Computed values

## amorphous Si3N4 with 4.3 NH2 and 4.3 NH per nm², surface N atom (bonded to H and 2 Si, and to In of the adsorbate; 0.8 Å below the adsorbate-free surface's top heavy atom) beside reacted InMe3 (split into C2H6In (on N) and CH3 (on Si)), coverage 0.86 per nm²
HSE06 ΔSCF on r²SCAN+rVV10 geometries results
remark: its lab check passed, but had no case like this; one small patch, and a learned potential made the glass; the surface is metastable, as it has a lower form; other products may be lower
N 1s BE (vs. E_vac of the adsorbate-free surface, one-point calibration to experiment): 402.26 eV
N 1s core-level shift with respect to the substrate line: 1.19 eV

## clean Al(111) surface, N atom (bonded to 2 H, and to 2 Al of the surface) of intact adsorbed NH2, surface concentration Γ = 0.91 nm⁻²
r²SCAN ΔSCF on r²SCAN+rVV10 geometries results
remark: its lab check passed, but had no case like this
binding energy of the N 1s photoemission line (zero at the Fermi level, calibrated using one measured line): 398.77 eV